## near-interface V_O, SiO2 on Si-strained Si0.75Ge0.25(001), z = 0.4 Å into amorphous SiO2, with z = 0 at interface 1
DFT-HSE06 results
remark: one site in one model; one charge is only metastable; this method missed its lab check
Fermi level position above the Si0.75Ge0.25 VBM where the stable charge state changes between +2 and +1: -0.03 eV
Fermi level position above the Si0.75Ge0.25 VBM where the stable charge state changes between +2 and 0: -1.40 eV
Fermi level position above the Si0.75Ge0.25 VBM where the stable charge state changes between +1 and 0: -2.76 eV

## bare Rh(111) slab, W atom (in F4W; bonded to 4 F, and to Rh of the surface) of the adsorbed product of the step WF5* → WF4* + F* (earlier: WF6 dissociates at its bond to F), adsorption density 1.01 nm⁻²
r2SCAN+rVV10 results
remark: the product may have lower forms
minimum bond distance r_min(W–F): 1.85 Å
largest bond length d(W–F): 1.87 Å
W–Rh bond length to the surface: 2.25 Å
vertical offset Δz from the highest non-H atom of the pre-adsorption surface: 2.5 Å

## Si, Au–Sn defect pair (Au_Si–Sn_Si), overall spin moment 1 μB when the defect charge is 0, 0 μB when it is -1
DD-r2SCAN results
remark: such values missed their lab check
reorganization energy in charge state 0, from the optimized geometry of charge state -1: 0.13 eV
Huang-Rhys parameter for charge state 0, from the relaxed geometry of charge state -1: 9.5
energy of the effective phonon mode at charge 0, 1D configuration coordinate for the 0/-1 transition: 14 meV
reorganization energy in charge state -1, from the optimized geometry of charge state 0: 0.13 eV
Huang-Rhys parameter for charge state -1, from the relaxed geometry of charge state 0: 9.4
energy of the effective phonon mode at charge -1, 1D configuration coordinate for the 0/-1 transition: 14 meV

## baddeleyite (ZrO2), Ca–vacancy defect pair (Ca_Zr–V_O), charge -1, spin 1/2, on the O site with 3 Zr at a mean 2.09 Å, about C1 symmetry, nucleus: O with 4 Zr at 2.16 to 2.27 Å, 2.21 Å from the atom with the most spin
DFT-HSE06 results
¹⁷O HFC principal value Aii (lowest in magnitude): -4.38 MHz
principal component of A(¹⁷O) with the second-largest magnitude: -4.51 MHz
largest-magnitude principal value of the ¹⁷O hyperfine tensor: -8.50 MHz
core contribution to the ¹⁷O Fermi contact term: 0.79 MHz